Relaxed structures from a DFT study of Al on Zr's site next to C on O's site in ZrO2 (P21/c)

They can include metastable forms and reference structures, such as a clean host or a free molecule. Learned potentials proposed many of the starting structures, and made any amorphous part.

A periodic cell (AlCO95Zr47, charge +3), relaxed in HSE06:
144
Lattice="-4.2653 -10.3944 -5.2491 4.2653 -10.3944 5.2491 -11.1837 5.1972 5.2491" pbc="T T T"
Zr -3.367 -10.184 -3.709
O -4.927 -9.064 -2.722
O -4.478 -11.746 -2.504
O -4.475 -6.535 -2.482
O -2.556 -14.63 -1.862
O -7.758 -9.494 -1.823
O -2.603 -9.472 -1.828
O -2.606 -4.341 -1.811
Zr -6.073 -10.63 -1.568
Zr -6.063 -5.392 -1.528
Zr -3.791 -13.22 -1.097
Zr -8.96 -7.999 -1.1
Zr -3.805 -8.007 -1.091
O -2.055 -17.256 -0.771
O -7.265 -12.123 -0.815
O -12.429 -6.889 -0.764
O -7.256 -6.863 -0.761
O -2.108 -6.94 -0.742
O -2.183 -11.952 -0.607
O -0.238 -19.514 -0.107
O -5.36 -14.317 -0.125
O -0.244 -14.278 -0.112
O -10.503 -9.127 -0.133
O -5.413 -9.128 -0.111
O -0.221 -9.122 -0.109
O -10.581 -3.972 -0.126
O -5.401 -3.893 -0.131
O -0.222 -3.941 -0.109
O -4.968 -11.664 0.083
O -10.077 -6.467 0.109
O -4.92 -6.455 0.133
O -8.194 -3.456 0.714
O -3.007 -13.908 0.769
O -8.165 -8.674 0.801
O -13.348 -3.515 0.78
O -3.057 -3.491 0.803
O -3.042 -8.82 0.896
Zr -1.308 -17.961 1.129
Zr -6.544 -12.802 1.079
Zr -1.267 -12.84 1.062
Zr -11.643 -7.576 1.099
Zr -1.334 -7.608 1.131
Zr -6.512 -7.519 1.094
Zr -11.665 -2.386 1.116
Zr -6.458 -2.374 1.114
Zr -1.324 -2.396 1.098
Zr -4.396 -10.216 1.367
Zr -4.242 -15.373 1.519
Zr 0.918 -15.39 1.541
Zr -9.386 -10.165 1.507
Zr 0.941 -10.172 1.481
Zr -9.414 -4.954 1.508
Zr -4.241 -4.975 1.529
Zr 0.913 -4.976 1.523
Zr -4.215 0.25 1.541
O -7.662 -11.244 1.809
O -7.717 -6.06 1.826
O -2.546 -6.104 1.825
O -7.697 -0.933 1.811
O -2.525 -0.883 1.815
O -2.533 -16.464 1.852
O -12.878 -6.151 1.903
O -2.848 -11.511 2.196
O -5.87 -14.295 2.486
O -0.655 -14.258 2.513
O -0.642 -9.099 2.539
O -10.942 -9.049 2.506
O -10.984 -3.854 2.504
O -0.669 -3.886 2.511
O -5.835 -3.821 2.493
O -5.818 1.336 2.475
O -5.521 -9.074 2.623
O -5.365 -16.935 2.725
O -5.413 -11.753 2.729
O -10.486 -11.713 2.735
O -0.149 -11.712 2.706
O -10.507 -6.51 2.737
O -5.424 -6.485 2.748
O -0.208 -6.533 2.743
O -5.357 -1.322 2.716
O -10.51 -1.324 2.75
O -8.598 0.954 3.323
O -8.641 -14.702 3.391
O -3.508 -14.648 3.391
C -2.546 -11.31 3.444
O -8.6 -9.466 3.402
O -8.65 -4.253 3.384
O -3.521 -4.342 3.435
O 1.556 -9.595 3.509
Zr -6.965 -15.874 3.694
Zr -12.045 -10.589 3.705
Zr -6.953 -10.628 3.745
Zr -12.085 -5.399 3.73
Zr -6.987 -5.363 3.717
Zr -1.786 -5.41 3.703
Zr -6.93 -0.207 3.698
Zr -12.081 -0.236 3.752
Al -0.867 -10.425 3.854
Zr -4.863 -13.3 4.107
Zr 0.488 -13.235 4.149
Zr -9.815 -7.987 4.128
Zr -4.713 -2.812 4.144
Zr -9.849 2.367 4.145
Zr -9.851 -13.217 4.153
Zr 0.533 -7.916 4.175
Zr -9.847 -2.782 4.158
O -3.132 -11.999 4.321
Zr -4.809 -7.842 4.261
O 2.197 -12.143 4.445
O -2.968 -7.009 4.365
O -8.135 -12.1 4.455
O -8.124 -6.882 4.468
O -8.146 -1.656 4.472
O -0.974 -9.131 5.111
O -6.278 -3.939 5.136
O -6.3 -9.118 5.16
O -0.599 -11.626 5.315
O -10.942 -6.46 5.346
O -5.814 -11.68 5.359
O -10.923 -11.631 5.368
O -5.808 -6.469 5.38
O -0.681 -6.456 5.354
O -10.964 -1.273 5.384
O -5.793 -1.262 5.351
O -10.952 3.934 5.375
O -3.862 -8.837 5.84
O -3.96 -3.499 6.041
O -9.05 1.656 5.995
O -9.106 -8.678 6.053
O 1.249 -8.624 6.094
O -9.07 -3.471 6.05
Zr -2.214 -7.623 6.303
Zr -7.362 -2.355 6.347
Zr -7.414 -7.595 6.391
Zr -5.14 -10.192 6.762
Zr -5.158 -4.969 6.806
O -3.467 -6.179 7.048
O -8.583 -11.31 7.11
O -8.551 -6.055 7.08
O -8.577 -0.905 7.117
O -6.714 -9.076 7.769
O -6.723 -3.851 7.775
O -6.257 -6.537 7.999
Zr -7.821 -5.416 9.002

A periodic cell (AlCO95Zr47, charge +2, net moment 1 μB), relaxed in HSE06:
144
Lattice="-4.2653 -10.3944 -5.2491 4.2653 -10.3944 5.2491 -11.1837 5.1972 5.2491" pbc="T T T"
Zr -3.366 -10.184 -3.705
O -4.925 -9.064 -2.716
O -4.482 -11.739 -2.495
O -4.472 -6.536 -2.475
O -2.557 -14.627 -1.878
O -7.752 -9.492 -1.828
O -2.598 -9.476 -1.823
O -2.607 -4.315 -1.814
Zr -6.059 -10.621 -1.537
Zr -6.063 -5.406 -1.522
Zr -3.796 -13.224 -1.092
Zr -8.953 -8.006 -1.097
Zr -3.809 -8.02 -1.073
O -2.069 -17.234 -0.754
O -7.265 -12.111 -0.806
O -12.425 -6.885 -0.768
O -7.245 -6.883 -0.757
O -2.112 -6.933 -0.739
O -2.175 -11.975 -0.631
O -0.231 -19.517 -0.107
O -5.369 -14.32 -0.129
O -0.232 -14.294 -0.115
O -10.505 -9.128 -0.135
O -5.386 -9.137 -0.09
O -0.221 -9.125 -0.102
O -10.574 -3.97 -0.121
O -5.396 -3.899 -0.141
O -0.227 -3.935 -0.112
O -4.954 -11.669 0.112
O -10.074 -6.471 0.115
O -4.917 -6.458 0.14
O -2.997 -13.958 0.74
O -8.193 -3.469 0.717
O -8.164 -8.687 0.8
O -13.345 -3.522 0.781
O -3.068 -3.472 0.797
O -3.023 -8.806 0.906
Zr -1.307 -17.962 1.131
Zr -6.535 -12.795 1.084
Zr -1.3 -12.816 1.096
Zr -11.643 -7.575 1.099
Zr -6.489 -7.552 1.105
Zr -1.335 -7.596 1.135
Zr -11.664 -2.387 1.119
Zr -6.484 -2.354 1.069
Zr -1.333 -2.385 1.101
Zr -4.24 -15.382 1.516
Zr 0.913 -15.382 1.54
Zr -4.313 -10.251 1.462
Zr -9.391 -10.167 1.511
Zr 0.938 -10.17 1.501
Zr -9.409 -4.961 1.51
Zr -4.25 -4.962 1.522
Zr 0.91 -4.973 1.522
Zr -4.216 0.241 1.535
O -7.689 -11.265 1.823
O -7.712 -6.078 1.826
O -2.542 -6.087 1.822
O -7.709 -0.929 1.822
O -2.531 -0.888 1.83
O -2.537 -16.49 1.863
O -12.875 -6.148 1.899
O -2.823 -11.615 2.105
O -5.857 -14.297 2.482
O -0.653 -14.248 2.509
O -10.948 -9.048 2.502
O -10.981 -3.858 2.51
O -0.672 -3.879 2.508
O -5.836 -3.816 2.476
O -5.814 1.331 2.473
O -5.572 -9.063 2.614
O -0.629 -9.081 2.552
O -5.367 -16.944 2.732
O -5.439 -11.764 2.738
O -10.497 -11.714 2.741
O -0.188 -11.671 2.73
O -10.509 -6.512 2.746
O -5.409 -6.489 2.748
O -0.207 -6.525 2.747
O -5.36 -1.32 2.708
O -10.517 -1.324 2.756
O -8.603 0.948 3.336
O -8.634 -14.698 3.387
O -3.509 -14.682 3.391
C -2.776 -11.123 3.389
O -8.608 -9.465 3.403
O -8.643 -4.256 3.377
O -3.52 -4.334 3.429
O 1.643 -9.516 3.453
Zr -6.954 -15.862 3.699
Zr -12.052 -10.587 3.714
Zr -6.958 -10.63 3.746
Zr -12.084 -5.407 3.74
Zr -6.977 -5.373 3.707
Zr -1.789 -5.411 3.705
Zr -6.931 -0.211 3.698
Al -1.038 -10.405 3.831
Zr -12.092 -0.232 3.751
Zr -4.827 -13.289 4.108
Zr 0.467 -13.207 4.142
Zr -9.825 -7.993 4.139
Zr -4.713 -2.809 4.134
Zr -9.847 2.367 4.144
Zr -9.849 -13.218 4.152
Zr -4.795 -7.877 4.244
Zr 0.536 -7.934 4.168
Zr -9.847 -2.79 4.156
O -3.185 -11.99 4.316
O -2.963 -7.013 4.363
O -8.149 -12.095 4.465
O 2.174 -12.105 4.458
O -8.129 -6.877 4.473
O -8.149 -1.659 4.471
O -0.982 -9.123 5.11
O -6.272 -3.942 5.124
O -6.296 -9.124 5.158
O -0.662 -11.61 5.298
O -5.838 -11.677 5.372
O -10.925 -11.642 5.376
O -10.95 -6.466 5.366
O -5.795 -6.48 5.368
O -0.681 -6.457 5.358
O -10.963 -1.271 5.383
O -5.798 -1.265 5.35
O -10.952 3.932 5.378
O -3.878 -8.809 5.88
O -9.093 -8.688 6.049
O -9.061 -3.487 6.029
O -3.954 -3.5 6.03
O -9.05 1.659 5.992
O 1.259 -8.65 6.073
Zr -2.213 -7.62 6.308
Zr -7.367 -2.359 6.346
Zr -7.405 -7.593 6.381
Zr -5.146 -10.193 6.762
Zr -5.145 -4.969 6.792
O -3.454 -6.164 7.046
O -8.589 -11.31 7.116
O -8.564 -6.079 7.09
O -8.584 -0.913 7.115
O -6.714 -9.073 7.768
O -6.709 -3.853 7.762
O -6.251 -6.535 7.993
Zr -7.811 -5.413 8.993

A periodic cell (AlCO95Zr47, charge +1), relaxed in HSE06:
144
Lattice="-4.2653 -10.3944 -5.2491 4.2653 -10.3944 5.2491 -11.1837 5.1972 5.2491" pbc="T T T"
Zr -3.366 -10.183 -3.705
O -4.922 -9.065 -2.719
O -4.479 -11.734 -2.492
O -4.471 -6.536 -2.476
O -2.567 -14.638 -1.872
O -7.754 -9.495 -1.828
O -2.596 -9.48 -1.821
O -2.607 -4.309 -1.817
Zr -6.049 -10.614 -1.516
Zr -6.061 -5.411 -1.523
Zr -3.801 -13.219 -1.086
Zr -8.949 -8.007 -1.098
Zr -3.814 -8.03 -1.061
O -2.071 -17.237 -0.755
O -7.268 -12.105 -0.809
O -12.418 -6.885 -0.776
O -7.245 -6.888 -0.764
O -2.158 -11.997 -0.658
O -2.11 -6.93 -0.745
O -5.393 -3.899 -0.15
O -0.227 -19.52 -0.112
O -5.373 -14.33 -0.132
O -0.224 -14.304 -0.119
O -10.51 -9.128 -0.137
O -5.399 -9.122 -0.099
O -0.221 -9.128 -0.103
O -10.568 -3.962 -0.12
O -0.227 -3.935 -0.114
O -4.949 -11.683 0.122
O -10.072 -6.468 0.115
O -4.917 -6.452 0.137
O -3.006 -13.949 0.749
O -8.188 -3.474 0.718
O -8.174 -8.685 0.801
O -13.346 -3.524 0.778
O -3.069 -3.464 0.795
O -3.032 -8.772 0.901
Zr -6.503 -2.328 1.031
Zr -1.305 -17.962 1.129
Zr -6.529 -12.792 1.083
Zr -1.316 -12.791 1.121
Zr -11.642 -7.573 1.096
Zr -6.473 -7.575 1.105
Zr -1.343 -7.596 1.134
Zr -11.662 -2.389 1.114
Zr -1.335 -2.38 1.103
Zr -4.242 -15.382 1.515
Zr 0.911 -15.378 1.535
Zr -4.258 -10.281 1.544
Zr -9.395 -10.167 1.511
Zr 0.934 -10.17 1.51
Zr -9.401 -4.962 1.508
Zr -4.257 -4.955 1.517
Zr 0.906 -4.974 1.524
Zr -4.215 0.236 1.532
O -7.709 -11.273 1.821
O -7.704 -6.083 1.821
O -2.537 -6.073 1.815
O -7.719 -0.926 1.835
O -2.528 -0.886 1.833
O -2.534 -16.493 1.857
O -12.868 -6.139 1.888
O -2.746 -11.559 2.067
O -5.849 -14.304 2.475
O -0.65 -14.242 2.503
O -10.957 -9.047 2.499
O -10.976 -3.859 2.509
O -0.674 -3.873 2.507
O -5.835 -3.813 2.464
O -5.815 1.33 2.472
O -5.636 -9.054 2.607
O -0.615 -9.074 2.552
O -5.363 -16.946 2.734
O -5.474 -11.788 2.732
O -10.505 -11.717 2.739
O -0.181 -11.663 2.744
O -10.508 -6.515 2.747
O -5.392 -6.498 2.743
O -0.207 -6.523 2.749
O -5.363 -1.316 2.701
O -10.519 -1.327 2.758
O -8.61 0.94 3.348
O -8.631 -14.7 3.382
O -3.499 -14.685 3.387
C -2.912 -10.92 3.376
O -8.621 -9.472 3.406
O 1.675 -9.497 3.437
O -8.638 -4.262 3.376
O -3.52 -4.332 3.426
Zr -6.942 -15.848 3.699
Zr -12.057 -10.587 3.718
Zr -6.958 -10.631 3.738
Zr -12.082 -5.411 3.74
Zr -6.964 -5.385 3.696
Zr -1.791 -5.416 3.704
Zr -12.095 -0.234 3.749
Zr -6.931 -0.214 3.698
Al -1.115 -10.417 3.822
Zr -4.79 -13.264 4.108
Zr -9.848 -13.221 4.146
Zr 0.462 -13.198 4.138
Zr -9.831 -7.998 4.144
Zr -4.715 -2.809 4.124
Zr -9.843 2.367 4.144
Zr -4.777 -7.928 4.216
Zr 0.532 -7.949 4.164
Zr -9.846 -2.797 4.155
O -3.25 -11.925 4.335
O -2.954 -7.024 4.355
O -8.16 -12.096 4.463
O 2.175 -12.097 4.459
O -8.129 -6.877 4.47
O -8.149 -1.665 4.47
O -0.977 -9.126 5.113
O -6.271 -3.948 5.115
O -6.294 -9.13 5.156
O -0.675 -11.612 5.294
O -5.803 -1.267 5.347
O -5.86 -11.67 5.379
O -10.926 -11.648 5.377
O -10.951 -6.466 5.374
O -5.78 -6.495 5.353
O -0.677 -6.461 5.359
O -10.961 -1.271 5.382
O -10.949 3.931 5.377
O -3.887 -8.793 5.906
O -9.085 -8.69 6.047
O -9.059 -3.492 6.024
O -3.956 -3.502 6.021
O -9.055 1.666 5.998
O 1.267 -8.66 6.068
Zr -2.211 -7.621 6.307
Zr -7.369 -2.363 6.343
Zr -7.393 -7.59 6.37
Zr -5.15 -10.194 6.76
Zr -5.136 -4.976 6.777
O -3.441 -6.154 7.04
O -8.59 -11.308 7.113
O -8.561 -6.085 7.088
O -8.585 -0.912 7.108
O -6.712 -9.071 7.764
O -6.701 -3.858 7.752
O -6.243 -6.537 7.987
Zr -7.805 -5.415 8.986

A periodic cell (AlCO95Zr47, charge +3), relaxed in DD-r2SCAN (20.6% exact exchange):
144
Lattice="-4.2734 -10.3983 -5.2344 4.2734 -10.3983 5.2344 -11.1317 5.1992 5.2344" pbc="T T T"
Zr -3.375 -10.198 -3.7
O -4.932 -9.07 -2.709
O -4.468 -11.757 -2.503
O -4.464 -6.545 -2.483
O -2.572 -14.664 -1.835
O -7.762 -9.53 -1.795
O -2.617 -9.499 -1.81
O -2.627 -4.377 -1.784
Zr -6.059 -10.633 -1.563
Zr -6.048 -5.395 -1.525
Zr -3.788 -13.225 -1.094
Zr -8.939 -8.002 -1.099
Zr -3.8 -8.011 -1.089
O -2.027 -17.306 -0.8
O -7.227 -12.16 -0.838
O -2.089 -6.969 -0.759
O -12.38 -6.917 -0.782
O -7.219 -6.896 -0.781
O -2.172 -11.972 -0.618
O -0.247 -19.53 -0.101
O -5.354 -14.33 -0.119
O -0.25 -14.291 -0.109
O -10.481 -9.136 -0.128
O -5.404 -9.14 -0.105
O -0.226 -9.133 -0.107
O -10.555 -3.978 -0.122
O -0.229 -3.951 -0.103
O -5.392 -3.902 -0.128
O -4.946 -11.673 0.078
O -10.039 -6.47 0.101
O -4.897 -6.461 0.127
O -8.178 -3.446 0.727
O -3.013 -13.896 0.784
O -8.158 -8.656 0.82
O -13.323 -3.5 0.793
O -3.065 -3.47 0.823
O -3.039 -8.814 0.906
Zr -1.299 -17.979 1.125
Zr -6.519 -12.817 1.075
Zr -1.264 -12.848 1.065
Zr -11.602 -7.59 1.093
Zr -1.325 -7.621 1.129
Zr -6.485 -7.535 1.092
Zr -11.626 -2.397 1.111
Zr -6.435 -2.38 1.108
Zr -1.316 -2.408 1.095
Zr -4.376 -10.234 1.367
Zr -4.225 -15.388 1.513
Zr 0.919 -15.405 1.534
Zr -9.352 -10.18 1.5
Zr 0.941 -10.186 1.471
Zr -9.381 -4.967 1.503
Zr -4.226 -4.987 1.523
Zr 0.915 -4.989 1.518
Zr -4.197 0.241 1.537
O -2.499 -16.449 1.821
O -7.605 -11.223 1.778
O -2.516 -6.088 1.799
O -7.668 -6.045 1.801
O -7.657 -0.921 1.794
O -2.488 -0.859 1.784
O -12.82 -6.139 1.878
O -2.812 -11.503 2.187
O -5.849 -14.301 2.484
O -0.65 -14.265 2.51
O -10.908 -9.056 2.502
O -0.633 -9.105 2.532
O -10.948 -3.859 2.5
O -0.665 -3.89 2.509
O -5.816 -3.826 2.491
O -5.798 1.334 2.474
O -5.508 -9.086 2.616
O -5.331 -16.947 2.71
O -5.372 -11.763 2.718
O -10.435 -11.726 2.72
O -0.137 -11.724 2.692
O -10.459 -6.521 2.723
O -5.388 -6.498 2.733
O -0.189 -6.541 2.73
O -10.464 -1.333 2.738
O -5.322 -1.329 2.701
O -8.576 0.93 3.334
O -8.619 -14.735 3.397
O -3.495 -14.676 3.397
C -2.509 -11.311 3.437
O -8.582 -9.502 3.414
O -3.518 -4.377 3.447
O -8.63 -4.286 3.398
O 1.52 -9.653 3.54
Zr -6.929 -15.878 3.682
Zr -11.993 -10.593 3.694
Zr -6.914 -10.63 3.734
Zr -12.035 -5.401 3.716
Zr -6.948 -5.367 3.707
Zr -1.768 -5.412 3.692
Zr -12.032 -0.237 3.741
Zr -6.894 -0.207 3.689
Al -0.824 -10.428 3.846
Zr -4.83 -13.303 4.098
Zr -9.808 -13.223 4.139
Zr 0.503 -13.242 4.134
Zr -9.773 -7.992 4.116
Zr -9.803 -2.782 4.146
Zr -4.684 -2.813 4.13
Zr -9.809 2.37 4.134
Zr -4.772 -7.851 4.241
Zr 0.544 -7.918 4.162
O -3.084 -12.023 4.3
O -2.921 -7.045 4.327
O 2.232 -12.188 4.406
O -8.074 -12.136 4.417
O -8.067 -6.913 4.436
O -8.089 -1.686 4.442
O -6.266 -9.126 5.149
O -0.957 -9.142 5.102
O -6.248 -3.947 5.127
O -5.769 -11.685 5.339
O -10.864 -11.639 5.346
O -0.563 -11.632 5.292
O -10.886 -6.465 5.325
O -0.65 -6.461 5.33
O -5.747 -1.265 5.329
O -5.763 -6.474 5.358
O -10.906 -1.277 5.363
O -10.895 3.933 5.353
O -3.838 -8.831 5.839
O -3.944 -3.477 6.045
O -9.019 1.676 5.998
O -9.076 -8.66 6.06
O 1.246 -8.601 6.102
O -9.043 -3.45 6.063
Zr -2.178 -7.639 6.282
Zr -7.315 -2.366 6.331
Zr -7.368 -7.605 6.373
Zr -5.102 -10.205 6.745
Zr -5.12 -4.982 6.785
O -3.415 -6.167 7.006
O -8.482 -6.032 7.04
O -8.513 -11.294 7.066
O -8.504 -0.883 7.075
O -6.673 -9.082 7.752
O -6.685 -3.856 7.76
O -6.204 -6.545 7.971
Zr -7.769 -5.419 8.979

A periodic cell (AlCO95Zr47, charge +2, net moment 1 μB), relaxed in DD-r2SCAN (20.6% exact exchange):
144
Lattice="-4.2734 -10.3983 -5.2344 4.2734 -10.3983 5.2344 -11.1317 5.1992 5.2344" pbc="T T T"
Zr -3.374 -10.197 -3.696
O -4.93 -9.069 -2.704
O -4.472 -11.75 -2.495
O -4.462 -6.544 -2.476
O -2.572 -14.656 -1.856
O -7.756 -9.525 -1.801
O -2.613 -9.5 -1.805
O -2.627 -4.345 -1.789
Zr -6.048 -10.625 -1.534
Zr -6.05 -5.407 -1.519
Zr -3.792 -13.228 -1.09
Zr -8.933 -8.007 -1.096
Zr -3.804 -8.021 -1.072
O -2.047 -17.272 -0.775
O -7.229 -12.146 -0.83
O -2.094 -6.959 -0.755
O -12.378 -6.911 -0.785
O -7.211 -6.913 -0.777
O -2.164 -11.994 -0.641
O -0.239 -19.53 -0.102
O -5.364 -14.331 -0.123
O -0.239 -14.305 -0.111
O -10.484 -9.137 -0.13
O -5.379 -9.147 -0.085
O -0.228 -9.135 -0.098
O -10.552 -3.976 -0.116
O -5.388 -3.906 -0.137
O -0.236 -3.943 -0.106
O -4.934 -11.676 0.106
O -10.038 -6.474 0.107
O -4.896 -6.463 0.133
O -8.18 -3.46 0.731
O -3.001 -13.948 0.753
O -8.157 -8.669 0.818
O -13.32 -3.507 0.793
O -3.077 -3.45 0.817
O -3.023 -8.798 0.917
Zr -1.298 -17.977 1.126
Zr -6.512 -12.809 1.08
Zr -1.295 -12.824 1.098
Zr -11.604 -7.588 1.094
Zr -6.466 -7.565 1.102
Zr -1.327 -7.608 1.133
Zr -11.626 -2.397 1.114
Zr -6.463 -2.36 1.062
Zr -1.325 -2.396 1.097
Zr -4.225 -15.395 1.511
Zr 0.912 -15.396 1.534
Zr -4.299 -10.263 1.456
Zr -9.36 -10.18 1.504
Zr 0.938 -10.182 1.495
Zr -9.378 -4.973 1.506
Zr -4.235 -4.973 1.516
Zr 0.912 -4.984 1.517
Zr -4.2 0.232 1.529
O -2.505 -16.476 1.837
O -7.636 -11.244 1.793
O -7.665 -6.063 1.801
O -2.513 -6.071 1.795
O -7.67 -0.917 1.804
O -2.497 -0.864 1.8
O -12.818 -6.136 1.876
O -2.795 -11.604 2.094
O -5.839 -14.303 2.479
O -0.649 -14.253 2.506
O -10.915 -9.053 2.499
O -0.623 -9.088 2.55
O -10.947 -3.861 2.506
O -0.669 -3.883 2.506
O -5.818 -3.821 2.474
O -5.795 1.33 2.471
O -5.558 -9.075 2.607
O -5.334 -16.955 2.717
O -5.404 -11.774 2.726
O -10.448 -11.725 2.725
O -0.179 -11.677 2.721
O -10.463 -6.521 2.732
O -5.374 -6.501 2.733
O -0.189 -6.534 2.733
O -10.471 -1.331 2.743
O -5.327 -1.326 2.692
O -8.581 0.926 3.344
O -8.613 -14.729 3.393
O -3.5 -14.709 3.398
C -2.755 -11.122 3.386
O -8.59 -9.498 3.414
O -3.517 -4.366 3.44
O -8.622 -4.286 3.389
O 1.628 -9.553 3.469
Zr -6.919 -15.866 3.687
Zr -12.001 -10.59 3.703
Zr -6.921 -10.631 3.734
Zr -12.035 -5.407 3.727
Zr -6.939 -5.375 3.696
Zr -1.771 -5.412 3.694
Zr -12.044 -0.232 3.741
Zr -6.896 -0.21 3.687
Al -1.014 -10.41 3.824
Zr -4.799 -13.291 4.099
Zr -9.807 -13.223 4.138
Zr 0.48 -13.21 4.129
Zr -9.784 -7.996 4.127
Zr -9.805 -2.79 4.144
Zr -4.686 -2.81 4.119
Zr -9.807 2.37 4.132
Zr -4.758 -7.885 4.224
Zr 0.547 -7.937 4.155
O -3.14 -12.019 4.298
O -2.918 -7.046 4.325
O -8.091 -12.128 4.429
O 2.204 -12.142 4.422
O -8.072 -6.906 4.44
O -8.094 -1.685 4.441
O -6.263 -9.132 5.145
O -0.966 -9.133 5.1
O -6.243 -3.949 5.115
O -0.632 -11.613 5.274
O -10.894 -6.471 5.347
O -5.75 -6.484 5.346
O -0.651 -6.461 5.335
O -5.754 -1.267 5.327
O -5.794 -11.683 5.352
O -10.866 -11.649 5.354
O -10.906 -1.273 5.362
O -10.895 3.931 5.356
O -3.854 -8.801 5.878
O -9.032 -3.467 6.036
O -3.94 -3.479 6.033
O -9.018 1.676 5.992
O -9.061 -8.671 6.052
O 1.258 -8.63 6.078
Zr -2.178 -7.634 6.288
Zr -7.32 -2.369 6.328
Zr -7.358 -7.603 6.362
Zr -5.108 -10.206 6.745
Zr -5.106 -4.98 6.77
O -3.403 -6.151 7.004
O -8.495 -6.06 7.048
O -8.523 -11.296 7.075
O -8.515 -0.894 7.075
O -6.669 -3.857 7.746
O -6.674 -9.078 7.75
O -6.196 -6.544 7.964
Zr -7.755 -5.414 8.968

A periodic cell (AlCO95Zr47, charge +1), relaxed in DD-r2SCAN (20.6% exact exchange):
144
Lattice="-4.2734 -10.3983 -5.2344 4.2734 -10.3983 5.2344 -11.1317 5.1992 5.2344" pbc="T T T"
Zr -3.374 -10.194 -3.694
O -4.927 -9.069 -2.705
O -4.47 -11.744 -2.49
O -4.461 -6.543 -2.475
O -2.583 -14.668 -1.846
O -7.758 -9.527 -1.799
O -2.611 -9.504 -1.801
O -2.627 -4.337 -1.79
Zr -6.038 -10.617 -1.51
Zr -6.049 -5.41 -1.518
Zr -3.798 -13.221 -1.081
Zr -8.93 -8.008 -1.095
Zr -3.809 -8.029 -1.058
O -2.05 -17.274 -0.774
O -7.233 -12.141 -0.83
O -2.093 -6.956 -0.759
O -12.372 -6.912 -0.791
O -7.212 -6.915 -0.783
O -2.145 -12.018 -0.669
O -0.236 -19.532 -0.104
O -5.368 -14.341 -0.124
O -0.233 -14.314 -0.112
O -10.49 -9.136 -0.129
O -5.391 -9.132 -0.092
O -0.23 -9.136 -0.096
O -10.547 -3.968 -0.114
O -5.387 -3.903 -0.144
O -0.236 -3.942 -0.106
O -4.93 -11.689 0.118
O -10.036 -6.471 0.11
O -4.898 -6.455 0.131
O -8.176 -3.462 0.733
O -3.012 -13.935 0.767
O -8.169 -8.666 0.82
O -13.322 -3.507 0.793
O -3.078 -3.441 0.817
O -3.036 -8.759 0.915
Zr -6.482 -2.334 1.028
Zr -1.297 -17.976 1.127
Zr -6.507 -12.806 1.08
Zr -1.312 -12.798 1.123
Zr -11.604 -7.584 1.093
Zr -6.452 -7.586 1.103
Zr -1.335 -7.607 1.135
Zr -11.626 -2.397 1.111
Zr -1.328 -2.39 1.101
Zr -4.227 -15.394 1.512
Zr 0.91 -15.391 1.532
Zr -4.247 -10.289 1.54
Zr -9.366 -10.179 1.507
Zr 0.935 -10.181 1.507
Zr -9.37 -4.972 1.505
Zr -4.242 -4.965 1.513
Zr 0.907 -4.984 1.521
Zr -4.199 0.228 1.529
O -2.503 -16.476 1.833
O -7.661 -11.253 1.792
O -7.659 -6.067 1.799
O -2.508 -6.055 1.791
O -7.681 -0.913 1.821
O -2.495 -0.862 1.806
O -12.811 -6.125 1.867
O -2.719 -11.538 2.056
O -5.832 -14.31 2.475
O -0.648 -14.246 2.503
O -10.925 -9.051 2.499
O -10.943 -3.861 2.508
O -0.672 -3.876 2.508
O -5.818 -3.818 2.465
O -5.797 1.33 2.473
O -5.629 -9.064 2.6
O -0.61 -9.081 2.551
O -5.331 -16.957 2.72
O -5.443 -11.799 2.72
O -10.457 -11.727 2.726
O -0.171 -11.669 2.737
O -10.462 -6.522 2.735
O -5.358 -6.51 2.729
O -0.19 -6.531 2.737
O -10.474 -1.333 2.747
O -5.331 -1.322 2.688
O -8.611 -14.731 3.39
O -3.49 -14.709 3.397
C -2.892 -10.91 3.377
O -8.605 -9.504 3.418
O -3.518 -4.364 3.44
O -8.618 -4.29 3.39
O -8.589 0.918 3.359
O 1.662 -9.531 3.454
Zr -6.908 -15.852 3.689
Zr -12.007 -10.589 3.71
Zr -6.924 -10.632 3.727
Zr -12.033 -5.41 3.729
Zr -6.926 -5.387 3.687
Zr -1.773 -5.417 3.696
Zr -12.047 -0.232 3.741
Zr -6.897 -0.212 3.69
Al -1.093 -10.421 3.816
Zr -4.765 -13.265 4.1
Zr -9.806 -13.224 4.135
Zr 0.475 -13.201 4.127
Zr -9.791 -8 4.134
Zr -9.805 -2.796 4.145
Zr -4.688 -2.809 4.111
Zr -9.804 2.371 4.134
Zr 0.543 -7.951 4.153
Zr -4.739 -7.938 4.196
O -3.211 -11.943 4.318
O -2.911 -7.056 4.32
O -8.103 -12.128 4.43
O 2.203 -12.132 4.426
O -8.074 -6.906 4.439
O -8.095 -1.69 4.443
O -6.26 -9.139 5.144
O -0.961 -9.135 5.105
O -6.243 -3.954 5.109
O -0.647 -11.614 5.273
O -5.735 -6.499 5.332
O -0.648 -6.464 5.338
O -5.759 -1.268 5.326
O -10.867 -11.653 5.356
O -5.817 -11.676 5.36
O -10.894 -6.469 5.357
O -10.904 -1.272 5.364
O -10.892 3.932 5.357
O -3.865 -8.783 5.908
O -9.03 -3.472 6.032
O -3.942 -3.481 6.026
O -9.024 1.686 6.001
O -9.053 -8.673 6.051
O 1.265 -8.639 6.076
Zr -2.177 -7.634 6.288
Zr -7.323 -2.372 6.328
Zr -7.347 -7.6 6.351
Zr -5.114 -10.206 6.744
Zr -5.098 -4.987 6.757
O -8.492 -6.067 7.049
O -3.39 -6.14 7
O -8.524 -11.293 7.075
O -8.517 -0.893 7.071
O -6.672 -9.076 7.748
O -6.662 -3.861 7.738
O -6.188 -6.545 7.959
Zr -7.748 -5.415 8.962
